Computed values

We ran GGA-PBEsol on monoclinic Nb1 O8 Ti3 (C2/m) ((001)-plane biaxial strain: -3%, cell clamped out of plane) and found that its mean distance to the nearest neighbour is 1.934 Å, its shortest distance from Ti to its first shell of neighbours is 1.924 Å and its longest distance from Ti to its first shell of neighbours is 1.953 Å.
When rhombohedral C2 Ta1 Ti1 (R-3m) (fixed HfTaC2 cell) is calculated with GGA-PBEsol, the mean distance to the nearest neighbour is 2.258 Å and the mean distance from the Ti site to its 6 nearest neighbours is 2.257 Å.
We ran GGA-PBEsol on trigonal As2 In3 Sb1 (P3m1) (applied [1-100]–[0001] shear of +2.4%) and found that its mean distance to the nearest neighbour is 2.677 Å, its shortest distance from As to its first shell of neighbours is 2.633 Å and its longest distance from As to its first shell of neighbours is 2.680 Å.
We ran PBE+D3(BJ) on trigonal Mo4 S1 Se4 Te3 (P3m1) ((0001)-plane biaxial strain: +3%, cell clamped out of plane) and found that its mean distance to the nearest neighbour is 2.581 Å, its shortest distance from S to its first shell of neighbours is 2.453 Å and its longest distance from S to its first shell of neighbours is 2.453 Å.
We ran GGA-PBEsol on rock-salt SnP (-4.5% [001] uniaxial strain, lateral dimensions fixed) and found that its mean distance to the nearest neighbour is 2.634 Å, its shortest distance from Sn to its first shell of neighbours is 2.634 Å and its longest distance from Sn to its first shell of neighbours is 2.758 Å.
When rhombohedral Cd1 O6 Sn2 Zn1 (R3) (fixed MgZnSn2O6 cell) is calculated with GGA-PBE, the mean distance to the nearest neighbour is 2.045 Å and the mean distance from the Cd site to its 6 nearest neighbours is 2.309 Å.
When hexagonal Nb1 P1 (P-6m2) ((10-10)-plane biaxial strain: -2.25%, cell clamped out of plane) is calculated with r2SCAN meta-GGA, the mean distance to the nearest neighbour is 2.499 Å, the shortest distance from Nb to its first shell of neighbours is 2.499 Å and the longest distance from Nb to its first shell of neighbours is 2.506 Å.
When In4Ga4S3Se5 (P3m1) (+4.5% shear strain between [1-100] and [0001]) is calculated with PBE+D3(BJ), the mean distance to the nearest neighbour is 2.522 Å, the shortest distance from Se to its first shell of neighbours is 2.490 Å and the longest distance from Se to its first shell of neighbours is 2.619 Å.
When trigonal Re1 S3 Se1 V1 (P3m1) (fixed SnReS3Se cell) is calculated with PBE+D3(BJ), the mean distance to the nearest neighbour is 2.449 Å and the mean distance from the V site to its 6 nearest neighbours is 2.460 Å.
We ran GGA-PBEsol on monoclinic Ru1 S1 Te1 (Cm) ((001)-plane biaxial strain: +2%, cell clamped out of plane) and found that its mean distance to the nearest neighbour is 2.423 Å, its shortest distance from Te to its first shell of neighbours is 2.564 Å and its longest distance from Te to its first shell of neighbours is 2.898 Å.
When cubic Al1 La1 O3 (Pm-3m) (fixed LaMnO3 cell) is calculated with GGA-PBE, the mean distance to the nearest neighbour is 2.118 Å and the mean distance from the Al site to its 6 nearest neighbours is 1.956 Å.
We ran GGA-PBEsol on NiAs-type ScTe (P63/mmc) (+3% biaxial strain in the (0001) plane, other dimensions held) and found that its mean distance to the nearest neighbour is 2.965 Å, its shortest distance from Te to its first shell of neighbours is 2.965 Å and its longest distance from Te to its first shell of neighbours is 2.965 Å.
When orthorhombic Fe1 Mn1 Ni2 (Pmmm) (applied [010]–[001] shear of +3.6%) is calculated with GGA-PBEsol (remark: not the ground state), the mean distance to the nearest neighbour is 2.442 Å, the shortest distance from Fe to its first shell of neighbours is 2.442 Å and the longest distance from Fe to its first shell of neighbours is 2.510 Å.
When K2ScCuI6 (Fm-3m) (on the lattice of K2YCuI6) is calculated with GGA-PBEsol, the mean distance to the nearest neighbour is 3.111 Å and the mean distance from the Sc site to its 6 nearest neighbours is 2.904 Å.
We ran GGA-PBEsol on BaCaTi2O6 (I-42m) (on the lattice of SrCaTi2O6) and found that its mean distance to the nearest neighbour is 2.063 Å and its mean distance from the Ba site to its 12 nearest neighbours is 2.737 Å.
We ran GGA-PBEsol on Pd2GeSi (P21) (on the lattice of Ni2GeSi) and found that its mean distance to the nearest neighbour is 2.406 Å and its mean distance from the Pd site to its 13 nearest neighbours is 2.621 Å.
We ran GGA-PBE on rhombohedral Al1 Cd2 In3 O8 (R-3m) ((0001)-plane biaxial strain: +3.6%, cell clamped out of plane) and found that its mean distance to the nearest neighbour is 2.125 Å, its shortest distance from O to its first shell of neighbours is 2.039 Å and its longest distance from O to its first shell of neighbours is 2.333 Å.
We ran GGA-PBEsol on tetragonal Ba1 Fe2 Hf1 O6 (P4/mmm) (fixed BaAl2HfO6 cell) and found that its mean distance to the nearest neighbour is 2.002 Å and its mean distance from the Fe site to its 6 nearest neighbours is 1.886 Å.
We ran GGA-PBEsol on orthorhombic Cd3 Cu5 (Pmm2) (fixed Cd3Zn5 cell) and found that its mean distance to the nearest neighbour is 2.675 Å and its mean distance from the Cu site to its 12 nearest neighbours is 2.870 Å.
When hexagonal Cl3 Zr1 (P63/mcm) ((10-10)-plane biaxial strain: -3.6%, cell clamped out of plane) is calculated with PBE+D3(BJ), the mean distance to the nearest neighbour is 2.523 Å, the shortest distance from Zr to its first shell of neighbours is 2.519 Å and the longest distance from Zr to its first shell of neighbours is 2.527 Å.
When a two-dimensional crystal of Se1 Te1 Zr1 is calculated with GGA-PBE, the mean distance to the nearest neighbour is 2.788 Å, the height between the outermost atoms is 3.539 Å, the lattice constant a is 3.815 Å and the mean distance from the Zr site to its 6 nearest neighbours is 2.830 Å.
We ran GGA-PBEsol on orthorhombic Ba1 Fe2 S3 (Cmcm) (applied [100]–[001] shear of +3%) and found that its mean distance to the nearest neighbour is 2.297 Å, its shortest distance from Ba to its first shell of neighbours is 3.137 Å and its longest distance from Ba to its first shell of neighbours is 3.833 Å.
When rhombohedral Na2 O6 Ti1 W1 (R3) (-1.5% [11-20] uniaxial strain, lateral dimensions fixed) is calculated with GGA-PBE, the mean distance to the nearest neighbour is 1.964 Å, the shortest distance from O to its first shell of neighbours is 1.847 Å and the longest distance from O to its first shell of neighbours is 2.047 Å.
We ran GGA-PBEsol on TiTaRu2 (P4/mmm) (+2% biaxial strain in the (110) plane, other dimensions held) and found that its mean distance to the nearest neighbour is 2.680 Å, its shortest distance from Ti to its first shell of neighbours is 2.663 Å and its longest distance from Ti to its first shell of neighbours is 2.698 Å.